At the DFT-HSE06 level, Ru at an interstitial site (Ru_i) in diamond cubic silicon (space group Fd-3m) (charge 0, spin 1, about Td symmetry, nucleus: Si with 4 Si at 2.33 to 2.35 Å, 4.79 Å from the atom with the most spin, mean of 4 alike) shows a net spin on the atom (in its Voronoi cell) of 0.001 electrons, a net s spin on the atom (in its PAW sphere) of -0.001 electrons, a net p spin on the atom (in its PAW sphere) of -0.003 electrons and a net d spin on the atom (in its PAW sphere) of 0.002 electrons.
At the PBEsol on HSE06 geometries level, As on Si's site next to interstitial N in 4H-SiC (space group P63mc) (4H polytype, charge +1, spin 1/2, on the quasi-cubic site of Si, about C1 symmetry, nucleus: Si with 1 N at 1.72 Å and 3 C at 1.84 to 1.91 Å, 2.52 Å from the atom with the most spin, mean of 2 alike) shows a net spin on the atom (in its Voronoi cell) of 0.027 electrons.
At the r2SCAN on HSE06 geometries level, Pt at an interstitial site (Pt_i) in α-quartz silica (charge -1, spin 1/2, about C1 symmetry, nucleus: Pt with 1 Si at 2.20 Å and 2 O at 2.34 to 2.35 Å, part of the defect and with the most spin) (remark: this charge is never the stable one) shows a net spin on the atom (in its Voronoi cell) of 0.546 electrons.
According to r2SCAN on HSE06 geometries, a vacancy of N in BN (space group F-43m) (charge +2, spin 1/2, about Td symmetry, nucleus: B with 4 N at 1.55 to 1.57 Å, 2.57 Å from the atom with the most spin, mean of 12 alike) has a net spin on the atom (in its Voronoi cell) of 0.003 electrons.
At the r2SCAN on HSE06 geometries level, H at an interstitial site (H_i) in monoclinic hafnia (space group P2_1/c) (charge 0, spin 1/2, about C1 symmetry, nucleus: Hf with 7 O at 2.05 to 2.26 Å and 1 H at 2.13 Å, 2.13 Å from the atom with the most spin) (remark: this charge is never the stable one) shows a net spin on the atom (in its Voronoi cell) of 0.047 electrons.
At the DD-PBE0 on HSE06 geometries level, C incorporated on the Si sublattice (C_Si) in β-silicon nitride (space group P6_3/m) (charge -1, spin 1/2, about C1 symmetry, nucleus: Si with 4 N at 1.72 to 1.77 Å, 3.0 Å from the atom with the most spin) (remark: this charge is never the stable one) shows a net spin on the atom (in its Voronoi cell) of 0.023 electrons.
At the r2SCAN on HSE06 geometries level, W incorporated on the Ti sublattice (W_Ti) in rutile (titanium dioxide) (charge +1, spin 1/2, about D2h symmetry, nucleus: W with 6 O at 1.91 to 1.98 Å, part of the defect and with the most spin) shows a net spin on the atom (in its Voronoi cell) of 0.531 electrons.
At the r2SCAN on HSE06 geometries level, Re incorporated on the Ga sublattice (Re_Ga) in monoclinic IGZO (space group P2/m) (Ga and Zn ordered in rows, charge +3, spin 1/2, about Cs symmetry, nucleus: Re with 5 O at 1.79 to 2.08 Å, part of the defect and with the most spin) shows a net spin on the atom (in its Voronoi cell) of 0.663 electrons.